{"compound": "Ge", "system": "S–Ga defect pair (S_Ge–Ga_Ge), net spin 0 μB at charge +1 and 1 μB at charge 0", "method": "HSE", "remark": "depends on the cell's size; such energies were too low in their lab check", "vertical optical emission energy, conduction band to defect, charge +1 before capture [eV]": 0.18, "vertical electron photoionization energy of the defect in charge state 0 [eV]": 0.24, "photon energy of vertical emission on hole capture at charge 0, if radiative [eV]": 0.55, "vertical photoionisation energy for hole release from charge state +1 [eV]": 0.62}
{"compound": "anatase TiO2", "space_group": "I41/amd", "system": "N on O's site, net spin 1 μB at charge +6 and 0 μB at charge +5, in a metastable form at charge +5", "method": "HISS", "remark": "it has rearranged away from the named sites; one charge is never the lowest (negative U); an unsure charge correction; such values missed their lab check", "vertical optical emission energy, conduction band to defect, charge +6 before capture [eV]": 0.16, "vertical electron photoionization energy of the defect in charge state +5 [eV]": 4.05}
{"compound": "alpha-Al2O3", "space_group": "R-3c", "system": "N on O's site next to a vacancy of O, net spin 1 μB at charge 0 and 0 μB at charge -1", "method": "r²SCAN", "remark": "such energies were too low in their lab check", "vertical optical emission energy, conduction band to defect, charge 0 before capture [eV]": 1.67, "vertical electron photoionization energy of the defect in charge state -1 [eV]": 4.82, "photon energy of vertical emission on hole capture at charge -1, if radiative [eV]": 2.33, "vertical photoionisation energy for hole release from charge state 0 [eV]": 5.48}
{"compound": "CdTe", "system": "Re substituting for Cd (Re_Cd), net spin 1 μB at charge +2 and 0 μB at charge +1", "method": "HSE", "remark": "such energies were too low in their lab check", "vertical optical emission energy, conduction band to defect, charge +2 before capture [eV]": 1.03, "vertical electron photoionization energy of the defect in charge state +1 [eV]": 1.39, "photon energy of vertical emission on hole capture at charge +1, if radiative [eV]": 0.12, "vertical photoionisation energy for hole release from charge state +2 [eV]": 0.48}
{"compound": "CaF2", "space_group": "Fm-3m", "system": "vacancy of Ca, net spin 1 μB at charge +1 and 0 μB at charge 0", "method": "HISS", "remark": "such values missed their lab check", "vertical optical emission energy, conduction band to defect, charge +1 before capture [eV]": 4.99, "vertical photoionisation energy for hole release from charge state +1 [eV]": 5.61}
{"compound": "C", "space_group": "Fd-3m", "system": "substitutional O atom (O_C), net spin 1 μB at charge +1 and 0 μB at charge 0", "method": "HSE", "remark": "the spin is unsure; may be a broken-symmetry spin state; such energies were too low in their lab check", "vertical optical emission energy, conduction band to defect, charge +1 before capture [eV]": 2.30, "vertical electron photoionization energy of the defect in charge state 0 [eV]": 3.96, "photon energy of vertical emission on hole capture at charge 0, if radiative [eV]": 1.34, "vertical photoionisation energy for hole release from charge state +1 [eV]": 3.00}
{"compound": "InGaZnO4", "space_group": "P2/m", "system": "O–O defect pair (O_i–O_i), with its cations ordered, net spin 1 μB at charge +1 and 0 μB at charge 0", "method": "r²SCAN", "remark": "one charge is never the lowest (negative U); the pair isn't bound at some charges; one charge would lose its carrier to a band; such energies were too low in their lab check", "vertical optical emission energy, conduction band to defect, charge +1 before capture [eV]": 0.64, "vertical photoionisation energy for hole release from charge state +1 [eV]": 1.15}
{"compound": "cubic In2O3", "system": "N substituting for O (N_O), net spin 1 μB at charge 0 and 0 μB at charge -1", "method": "HISS", "remark": "the host also self-traps holes; such values missed their lab check", "photon energy of vertical emission on hole capture at charge -1, if radiative [eV]": 1.41}
{"compound": "HfZrO4", "space_group": "Pc", "system": "Ga on Hf's site next to a vacancy of O, on the O site with 2 Hf + 1 Zr neighbours at a mean 2.11 Å, net spin 0 μB at charge -1 and 1 μB at charge -2", "method": "DD-r2SCAN", "remark": "the host also self-traps holes; such values missed their lab check", "photon energy of vertical emission on hole capture at charge -2, if radiative [eV]": 4.57}
{"compound": "cubic ZnS", "system": "P substituting for S (P_S), net spin 0 μB at charge +1 and 1 μB at charge 0", "method": "HISS", "remark": "a lower electronic state was found; such values missed their lab check", "vertical optical emission energy, conduction band to defect, charge +1 before capture [eV]": 0.16, "vertical photoionisation energy for hole release from charge state +1 [eV]": 3.76}
{"compound": "monoclinic HfO2", "space_group": "P21/c", "system": "vacancy–vacancy defect pair (V_O–V_O), on the O site with 4 Hf neighbours at a mean 2.20 Å and the O site with 4 Hf neighbours at a mean 2.20 Å, net spin 0 μB at charge 0 and 1 μB at charge -1, in a metastable form at charge 0", "method": "HISS", "remark": "such values missed their lab check", "vertical optical emission energy, conduction band to defect, charge 0 before capture [eV]": 0.24, "vertical electron photoionization energy of the defect in charge state -1 [eV]": 1.74}
{"compound": "4H-SiC", "system": "H–Sc defect pair (H_i–Sc_Si), on the quasi-cubic site of Si, net spin 1 μB at charge -1 and 0 μB at charge -2, in a metastable form at charge -1", "method": "DD-r2SCAN", "remark": "one charge is never the lowest (negative U); such values missed their lab check", "vertical optical emission energy, conduction band to defect, charge -1 before capture [eV]": 1.34, "vertical electron photoionization energy of the defect in charge state -2 [eV]": 2.50, "photon energy of vertical emission on hole capture at charge -2, if radiative [eV]": 1.00, "vertical photoionisation energy for hole release from charge state -1 [eV]": 2.16}